Simulation summary

When a substitutional Re atom (Re_C) in diamond (carbon) is calculated with r2SCAN with HSE06 band edges (remark: a further charge may be stable), the maximum stable charge state is 1 e and the minimum stable charge state is -1 e.
When an O atom (bonded to 1 In and 2 Ga at 1.85 to 2.22 Å) in amorphous In-Ga-Zn oxide (In:Ga:Zn = 3:1:2) (defect-free, quenched sample 1) is calculated with LAK on r2SCAN geometries (remark: such values missed their lab check; a learned potential made the glass), the NQCC C_Q for ¹⁷O is 5.78 MHz.
When an isolated slab with 6 metal-atom layers built from bulk antipolar Pbca HfO2 in the (100) orientation (indexed using lattice constants 10.0 × 5.2 × 5.0 Å, double-sided O adsorption as peroxo species, +1 O per face per lateral cell of 26 Å²) is calculated with r2SCAN+rVV10 (remark: not checked against measurements; the k-mesh can miss a band edge), the E_vac − E_CBM(bulk) averaged over both faces is 3.02 eV.
When the Ni-terminated Ni2Si(100) surface (δ phase, cell edges b < a < c) exposed in turn to NiCl2, SiHCl3 and H2 during thermal ALD of Ni2Si (doses: 10 Pa for 2 s then 100 Pa for 10 s then 100 Pa for 10 s, with 5 s purges) is calculated with a mean-field microkinetic model on RPBE//rev-vdW-DF2 (worse than guessing on published processes) (remark: this model missed its lab check; growth from the precursor alone may be false; saturation is unsure, as dense layers rebuild the surface; self-limited growth, off the film's composition; not yet steady), the net Ni deposition per ALD cycle at 100 °C is 0.51 atoms/nm² and the net Si deposition per ALD cycle at 100 °C is 0.00 atoms/nm².